First-principles data

Formula & Case & Method & Solute local moment [Bohr magnetons] & Change in total magnetic moment due to the defect [Bohr magnetons] \\
\hline
face-centered cubic Co & substitutional ruthenium dopant & RPBE & 0.8 & -1.3 \\